1. HgZrS2 in P-3m1: DFT-HSE06 theoretical least direct gap 0.62 eV
2. Tl3SiTe3 in P-1: DFT-HSE06 theoretical least direct gap 1.63 eV, theoretical band gap with spin-orbit coupling 1.34 eV
3. Fe19Si12O48 in P-1: r2SCAN+U largest atomic moment 4.00 μB, magnetisation 0.03 T, lead of parallel spins over the best other order -58 meV per magnetic atom
4. Zn3BeTe4 in P-43m: DFT-HSE06 theoretical least direct gap 2.79 eV
5. KLi2As in Pmmn, bands: hse06, direction: fastest, kelvin: 300, field: 100, length: 50, screening: 0.128: ensemble Monte Carlo (on r2SCAN's valleys corrected by HSE06, with an input set by hand) (remark: with an input chosen by hand) mean velocity of electrons over their first 50 nm at 100 kV/cm 1.10 10⁷ cm/s, electron mobility along the field by Monte Carlo 130 cm²/(V s)
6. Na2Sr2Cd15 in R-3m: DFT-r2SCAN shear modulus 23 GPa, Young's modulus 59 GPa
7. Ga2AlTe3 in C2/m: HSE06+D3 lattice thermal conductivity along a at 300 K by the Boltzmann equation in HSE06 2.35 W/(m K), lattice thermal conductivity along b at 300 K by the Boltzmann equation in HSE06 8.43 W/(m K), lattice thermal conductivity along c at 300 K by the Boltzmann equation in HSE06 2.73 W/(m K), share of the heat-carrying phonons' scattering that is by four-phonon collisions at 300 K by the Boltzmann equation in HSE06 9.4 %, lattice thermal conductivity in its best direction at 300 K by the Boltzmann equation in HSE06 8.43 W/(m K), free path beyond which half of the heat is carried at 300 K by the Boltzmann equation in HSE06 43.9 nm
8. Tm4ZrN5 in I4/m: DFT-r2SCAN (remark: 4f moments left out) magnetic moment 0.0 μB/atom